{"compound": "methyl-terminated amorphous SiO2 with residual OH (2.8 Si-CH3 and 1.4 OH per nm²), a model of SiOCH", "system": "reaction O-H* + TiCl4 → O-TiCl3* + HCl, 1.45 nm² cell, gas at 10 Pa", "method": "transition-state theory on optB88-vdW//r2SCAN+rVV10", "remark": "r2SCAN+rVV10 missed its lab check on sticking probabilities; one patch of a glass that a learned potential made; the slab may have a lower form", "activation energy for reaction out of the adsorbed state from the Arrhenius equation at 250 °C [eV]": 0.41, "log10 of the rate constant from the adsorbed state in s⁻¹ at 250 °C": 8.7, "base-10 logarithm of the reverse rate coefficient in s⁻¹ at 250 °C": 6.2, "log10 of the reaction probability per surface collision at 250 °C": -2.9}
{"compound": "amorphous Al2O3 surface with an OH density of 7.2 nm⁻²", "system": "reaction [C8H17S]* + MoO2Cl2 → Cl* + [C8H17S]MoO2Cl at a full inhibitor layer of 1-octanethiol (bound by OctSH + OH* → C8H17S* + H2O; 4.5 per nm²), 1.11 nm² cell, gas at 10 Pa", "method": "transition-state theory on rev-vdW-DF2//r2SCAN+rVV10", "remark": "not checked against measurements; from a constrained structure, not a true saddle; one patch of a glass that a learned potential made; the slab has a lower form; the top may be a constrained point on the way into the layer; with estimated vibrations", "activation energy for reaction out of the adsorbed state from the Arrhenius equation at 400 °C [eV]": 0.38, "log10 of the rate constant from the adsorbed state in s⁻¹ at 400 °C": 9.3, "base-10 logarithm of the reverse rate coefficient in s⁻¹ at 400 °C": 7.1, "log10 of the reaction probability per surface collision at 400 °C": -5.8}
{"compound": "pristine TiN(100)", "system": "reaction [C6H5N]H* + MoCp2H2 → [C6H5N]MoH(C5H5)2* + H2 (MoCp2H2 = bis(cyclopentadienyl)dihydridomolybdenum) at a full inhibitor layer of aniline (bound by aniline → C6H6N* + ½ H2; 4.5 per nm²), less one molecule per cell,, 1.78 nm² cell, gas at 10 Pa", "method": "transition-state theory on r2SCAN+rVV10", "remark": "not checked against measurements; a higher saddle may lie on the way; a spectator ligand has slipped on or left its metal; an unconfirmed saddle; with estimated vibrations", "activation energy for reaction out of the adsorbed state from the Arrhenius equation at 250 °C [eV]": 3.59, "log10(A / s⁻¹) for the reaction from the adsorbed state at 250 °C": 12.3, "log10 of the rate constant from the adsorbed state in s⁻¹ at 250 °C": -22.3, "log10 of the reaction probability per surface collision at 250 °C": -35.5}
{"compound": "amorphous Si3N4 with 4.3 NH2 and 4.3 NH per nm²", "system": "reaction N-H* + MoO2Cl2 → N-MoO2Cl* + HCl at a full inhibitor layer of phenol (bound by phenol → C6H5O* + H*; 1.7 per nm²), 1.16 nm² cell, gas at 10 Pa", "method": "transition-state theory on rev-vdW-DF2//r2SCAN+rVV10", "remark": "not checked against measurements; its edge-sharing tetrahedra may be unusually reactive; one patch of a glass that a learned potential made; the slab has a lower form; with estimated vibrations", "activation energy for reaction out of the adsorbed state from the Arrhenius equation at 400 °C [eV]": 1.21, "log10 of the rate constant from the adsorbed state in s⁻¹ at 400 °C": 4.1, "base-10 logarithm of the reverse rate coefficient in s⁻¹ at 400 °C": 10.5, "Ea,des of the gaseous product at 400 °C (Arrhenius) [eV]": 0.42, "log10 k_des (k_des in s⁻¹) for the gaseous product at 400 °C": 12.1, "log10 of the reaction probability per surface collision at 400 °C": -4.4}
{"compound": "W(110) (clean surface)", "system": "reaction [C5H7O2]* + AlMe2(OiPr) → Me* + [C5H7O2]AlMe(OiPr)* (AlMe2(OiPr) = isopropoxodimethylaluminium) at a full inhibitor layer of acetylacetone (enol) (bound by Hacac → C5H7O2* + ½ H2; 2.7 per nm²), 1.48 nm² cell, gas at 10 Pa", "method": "transition-state theory on optB88-vdW//r2SCAN+rVV10", "remark": "not checked against measurements; from a constrained structure, not a true saddle; with estimated vibrations", "activation energy for reaction out of the adsorbed state from the Arrhenius equation at 250 °C [eV]": 0.97, "log10 of the rate constant from the adsorbed state in s⁻¹ at 250 °C": 1.4, "base-10 logarithm of the reverse rate coefficient in s⁻¹ at 250 °C": 5.3, "log10 of the forward rate per site in s⁻¹ at 250 °C, ignoring the reverse reaction": -6.2}
{"compound": "Ru(0001) (clean surface)", "system": "reaction HfCp(NMe2)3 → C11H22HfN3* + H* (by C-H scission; HfCp(NMe2)3 = (cyclopentadienyl)tris(dimethylamido)hafnium) at a full inhibitor layer of HCOOH (bound by HCOOH → CHO2* + ½ H2; 7.6 per nm²), 1.57 nm² cell, gas at 10 Pa", "method": "transition-state theory on optB88-vdW//r2SCAN+rVV10", "remark": "not checked against measurements; an unconfirmed saddle; the inhibitors move aside, over an unknown barrier; with estimated vibrations", "activation energy for reaction out of the adsorbed state from the Arrhenius equation at 250 °C [eV]": 1.04, "log10 of the rate constant from the adsorbed state in s⁻¹ at 250 °C": -1.7, "log10 of the reaction probability per surface collision at 250 °C": -10.3}
{"compound": "amorphous HfO2 with 6.7 OH per nm²", "system": "reaction O-H* + HfCpCl3 → O-Hf(C5H5)Cl2* + HCl (HfCpCl3 = trichloro(cyclopentadienyl)hafnium) at a full inhibitor layer of (dimethylamino)trimethylsilane (bound by SiMe3(NMe2) + H* → SiC3H9* + C2H7N; 2.5 per nm²), less one molecule per cell,, 1.19 nm² cell, gas at 10 Pa", "method": "transition-state theory on HSE06-D3(BJ)//r2SCAN+rVV10", "remark": "not checked against measurements; one patch of a glass that a learned potential made; with estimated vibrations", "activation energy for reaction out of the adsorbed state from the Arrhenius equation at 250 °C [eV]": 1.20, "log10 of the rate constant from the adsorbed state in s⁻¹ at 250 °C": 2.5, "base-10 logarithm of the reverse rate coefficient in s⁻¹ at 250 °C": 10.7, "log10 of the reaction probability per surface collision at 250 °C": -2.6}
{"compound": "Mo(110) (clean surface)", "system": "reaction Ru(tmm)(CO)3 → Ru(tmm)(CO)2* + CO* (Ru(tmm)(CO)3 = tricarbonyl(trimethylenemethane)ruthenium) at a full inhibitor layer of bis(dimethylamino)dimethylsilane (bound by SiMe2(NMe2)2 → SiC6H17N2* + ½ H2; 2.0 per nm²), less one molecule per cell,, 1.54 nm² cell, gas at 10 Pa", "method": "transition-state theory on rev-vdW-DF2//r2SCAN+rVV10", "remark": "not checked against measurements; an unconfirmed saddle; the inhibitors move aside, over an unknown barrier; with estimated vibrations", "activation energy for reaction out of the adsorbed state from the Arrhenius equation at 250 °C [eV]": 0.42, "log10 of the rate constant from the adsorbed state in s⁻¹ at 250 °C": 9.1, "base-10 logarithm of the reverse rate coefficient in s⁻¹ at 250 °C": 13.0, "log10 of the forward rate per site in s⁻¹ at 250 °C, ignoring the reverse reaction": 4.2}